First-principles data

## ScPdGe (P-62m)
r2SCAN results
states at the Fermi level per eV per atom of its element (Sc 3d): 0.71
states at the Fermi level per eV per atom of its element (Pd 4d): 0.44
states at the Fermi level per eV per atom of its element (Ge 4s): 0.029
states at the Fermi level per eV per atom of its element (Ge 4p): 0.47

## y-Y2Si2O7
r2SCAN results
hole mass (along b): 2.5 m_e
hole mass (at 8° from c): 3.3 m_e
hole mass (at 8° from the normal to the bc plane): 5.1 m_e